When In substituting for Pd (site 2 of 3) in Pd5AuAl6 (P2/m) (1 in 20) is calculated with PBEsol, the D(E) averaged from about 0.4 eV below to about 0.4 eV above EF is 0.255 states/eV per atom. We ran r2SCAN on a B substitutional on C (site 3 of 4) in tetragonal C6HfTa5 (#123) (substitution level 1/24) and found that its D(E) averaged from about 0.4 eV below to about 0.4 eV above EF is 0.281 states/eV per atom. We ran WC on a neutral Pd vacancy in cubic HPd3Tl (#221) (40 atoms/cell) and found that its D(E) averaged from about 0.4 eV below to about 0.4 eV above EF is 0.158 states/eV per atom. When a Ge substitutional on Al (12-fold site) in tetragonal Al5PtTi (#123) (substitution level 1/20) is calculated with mBEEF, the D(E) averaged from about 0.4 eV below to about 0.4 eV above EF is 0.456 states/eV per atom. We ran HSE06 on a Ta substitutional on W in triclinic C3Sc2W2 (#2) (substitution level 1/10) and found that its D(E) averaged from about 0.4 eV below to about 0.4 eV above EF is 0.236 states/eV per atom. When neutral antisite Mn on the Ni sublattice (site 1 of 2) in hexagonal MnNi6Zn (#187) (24 atoms/cell) is calculated with HSE06, the D(E) averaged from about 0.4 eV below to about 0.4 eV above EF is 0.287 states/eV per atom, the spin polarization ratio near the Fermi energy is -27.35 %, the net μ_spin per cell is 26.45 μB and the largest single-site spin moment (m_max) is 3.915 μB. When trigonal AlAs3In2 (#164) is calculated with r2SCAN (remark: doubtful), the D(E) averaged from about 0.4 eV below to about 0.4 eV above EF is 0.428 states/eV per atom. When a Ru substitutional on Co in orthorhombic Co2La5Sn (#69) (substitution level 1/8) is calculated with r2SCAN, the D(E) averaged from about 0.4 eV below to about 0.4 eV above EF is 0.910 states/eV per atom. We ran BEEF-vdW on trigonal Cr3HfN6Ti2 (#156) and found that its D(E) averaged from about 0.4 eV below to about 0.4 eV above EF is 0.379 states/eV per atom, its spin polarization ratio near the Fermi energy is 6.74 % and its largest single-site spin moment (m_max) is 2.610 μB. When the neutral Li interstitial in rhombohedral B2CaNbO6 (#148) (40 atoms/cell) is calculated with rev-vdW-DF2, the D(E) averaged from about 0.4 eV below to about 0.4 eV above EF is 0.638 states/eV per atom. When a Mg substitutional on Cd in rhombohedral As2CdSn2 (#166) (Mg doping level: 14.3%) is calculated with LDA, the D(E) averaged from about 0.4 eV below to about 0.4 eV above EF is 0.297 states/eV per atom. We ran r2SCAN on a neutral Ag vacancy (12-fold site) in orthorhombic Ag4CaP2 (#65) (35 atoms/cell) and found that its D(E) averaged from about 0.4 eV below to about 0.4 eV above EF is 0.242 states/eV per atom. We ran rVV10 on a Fe substitutional on Hf (13-fold site) in tetragonal Hf3Te2 (#139) (substitution level 1/15) and found that its D(E) averaged from about 0.4 eV below to about 0.4 eV above EF is 0.640 states/eV per atom, its spin polarization ratio near the Fermi energy is -3.13 %, its net μ_spin per cell is 1.278 μB and its largest single-site spin moment (m_max) is 1.996 μB. When orthorhombic Al3Ir6Rh6Ti (#42) is calculated with vdW-DF3-opt1, the D(E) averaged from about 0.4 eV below to about 0.4 eV above EF is 0.890 states/eV per atom. We ran r2SCAN on a neutral Sn vacancy (8-fold site) in AgAu3Cu2Sn2 (Pm) (32-atom cell) and found that its D(E) averaged from about 0.4 eV below to about 0.4 eV above EF is 0.323 states/eV per atom. When Hf4S5Se2Te (Cm) is calculated with vdW-DF-C09 (remark: doubtful: the average over energy may be far from the value at the Fermi level itself, and can even change the other way), the D(E) averaged from about 0.4 eV below to about 0.4 eV above EF is 0.179 states/eV per atom. When a neutral C interstitial in SrGaSi (I41md) (30-atom cell) is calculated with AM05, the D(E) averaged from about 0.4 eV below to about 0.4 eV above EF is 0.381 states/eV per atom. We ran HSE12s on tetragonal HfMg2Pd9 (#123) and found that its D(E) averaged from about 0.4 eV below to about 0.4 eV above EF is 0.500 states/eV per atom. We ran HSEsol on neutral antisite In on the Au sublattice in cubic Au3In4 (#220) (28 atoms/cell) and found that its D(E) averaged from about 0.4 eV below to about 0.4 eV above EF is 0.299 states/eV per atom. When the neutral Nb self-interstitial in trigonal C5NbSi2Ti2 (#156) (30 atoms/cell) is calculated with SG4 (remark: doubtful: the cells may differ in a second way, such as a distortion that only some of them made, so their differences needn't come from the stated change), the D(E) averaged from about 0.4 eV below to about 0.4 eV above EF is 0.203 states/eV per atom. We ran SG4 on tetragonal Rh2Si2Yb (#139) and found that its D(E) averaged from about 0.4 eV below to about 0.4 eV above EF is 0.346 states/eV per atom. We ran r²SCAN+SOC on Ca2Mg3Ga (R-3m) and found that its D(E) averaged from about 0.4 eV below to about 0.4 eV above EF is 0.565 states/eV per atom. We ran HSE06 on monoclinic AgAuIn5Ni5 (#8) and found that its D(E) averaged from about 0.4 eV below to about 0.4 eV above EF is 0.333 states/eV per atom. We ran HSE03 on a Bi substitutional on Sb in trigonal HgSb2 (#164) (Bi doping level: 8.33%) and found that its D(E) averaged from about 0.4 eV below to about 0.4 eV above EF is 0.295 states/eV per atom.